Calculated properties

When a N-for-O substitution (next to 1 Sb) in Cs2BiSbO4 (space group C2) (6.25% N) is calculated with GGA-PBE, the net spin moment of the cell is 1 μB and the largest spin moment on one atom is 0.330 μB. We ran r²SCAN on the (10-11) facet of Ag4Al (space group R-3m) (10.0 Å film) and found that its surface energy is 0.96 J/m2. We ran vdW-DF-cx on W substituting for Nb in SbNbS4 (space group P-6m2) (1 in 4) (remark: doubtful) and found that its density of states within about 0.4 eV of the Fermi level is 0.494 states/eV per atom. When the (11-20) surface of Ga2NAs (space group P3m1) (5.4 Å film) is calculated with r²SCAN, the ionization energy is 5.28 eV. When the (11-20) facet of Zn2SeTe (space group R3m) (8.4 Å film) is calculated with DFT-LDA, the surface energy is 0.41 J/m2. We ran GFN1-xTB (tight binding) on a Si-for-Ge substitution (site 5 of 9) in SnGe9 (space group Cm) (1 in 27) and found that its density of states within about 0.4 eV of the Fermi level is 0.079 states/eV per atom. We ran GGA-PBE on Al3P2As (space group Pmn21) and found that its lowest optical phonon at the zone centre (negative if imaginary) is 80.28 cm⁻¹ and its mean electronic relative permittivity is 8.589. When Al substituting for Co in CoF2 (space group P42/mnm) (1 in 8) is calculated with GGA-PBE (remark: doubtful), the lattice constant a is 4.744 Å and the lattice constant c is 3.180 Å.